First-principles data

| Formula | Space group | Functional | Remark | Electron effective mass m* [mₑ] |
|---|---|---|---|---|
| Cd8TeSe4S3 | #8 | r2SCAN meta-GGA | - | 0.11 |
| KRb5Au2Br4 | #12 | r2SCAN meta-GGA | doubtful | 0.78 |
| Ba2CaMgCd2P2As2 | #8 | r2SCAN meta-GGA | doubtful | 0.36 |
| CaMgNbN3 | #5 | MS1 | - | 0.63 |
| NaAgAl2Se4 | #82 | DFT-LDA | - | 0.17 |
| Li6BiSb | C2/m | DFT (PBEsol) | - | 0.27 |
| Cs2BeO2 | C2/m | r2SCAN meta-GGA | - | 0.42 |
| Ba2CdAsBi | #36 | TASK | - | 0.20 |
| K2HfH4F2 | #38 | r2SCAN meta-GGA | - | 1.75 |
| Al4B2N2AsP3 | #1 | DFT (PBEsol) | doubtful: the gap is so narrow that the bands may be inverted | 0.30 |
| Al3PAs2 | #5 | DFT (PBEsol) | - | 0.30 |
| CrS2 | R3m | DFT-LDA | - | 1.32 |
| YInSe3 | #160 | rVV10 | - | 0.18 |
| CaMgO4 | #14 | TASK | doubtful | 2.57 |
| BaSrMgS2I2 | #107 | N12 | - | 0.48 |
| AlGeTe3 | P-31m | rVV10 | - | 0.08 |